Formula, System, Theory, Remark, Zn 2p3/2 binding energy shift relative to the substrate peak [eV], "Zn 2p3/2 XPS shift due to initial-state effects, measured from the substrate's own peak [eV]"
hydroxylated wurtzite ZnO(0001) surface with 5.6 OH per nm² in bridge sites, "surface Zn atom (bonded to 4 O; 1.2 Å below the adsorbate-free surface's top heavy atom; one of 3 alike) beside the adsorbed product of the step O-H* + InMe2(dmp) → O-InMe(dmp)* + CH4 (dmp = 3-dimethylaminopropyl), coverage 0.92 per nm²", r2SCAN ΔSCF on r2SCAN+rVV10 geometries, "its lab check passed, but had no case like this; the slab has an unscreened polarization field; the slab's own field lowers the top's lines by roughly 0.2 eV against the substrate's; the product may have lower forms", 0.59, 0.41